ZrTiNi2P2 (space group P21/m) by r²SCAN -> net moment 0.0 μB per atom
AgAlCl4 (space group I-42m) by r²SCAN+rVV10 -> net moment 0.0 μB per atom
K2Pd3Te4 (space group Fddd) by r²SCAN -> net moment 0.0 μB per atom
Tl2InBr2Cl (space group P-3m1) by r²SCAN+rVV10 -> net moment 0.0 μB per atom
PtAlSi (space group F-43m) by r²SCAN -> net moment 0.0 μB per atom
tetragonal AgO by r²SCAN -> net moment 0.0 μB per atom
TaS (space group P-6m2) by rev-vdW-DF2 -> net moment 0.0 μB per atom
SbOBr (space group P4/nmm) by r²SCAN -> net moment 0.0 μB per atom
K2PtF6 (space group P-3m1) by r²SCAN -> net moment 0.0 μB per atom
Pd2In3 (space group P-3m1) by PBEsol -> net moment 0.0 μB per atom
Hf2PdH2 (space group I4/mmm) by r²SCAN -> net moment 0.0 μB per atom
CsRbCoH5 (space group P21/m) by PBEsol -> net moment 0.0 μB per atom